Simulation summary

Task: estimate the vdW-DF3-opt2 result for BaSr$_{2}$Mg$_{2}$As$_{4}$ (#12) (remark: doubtful: it includes the strain energy of another functional's geometry).
Answer: mixing energy relative to Ba$_{3}$Mg$_{2}$As$_{4}$ and Sr$_{3}$Mg$_{2}$As$_{4}$ in the C2/m structure 21.26 meV/atom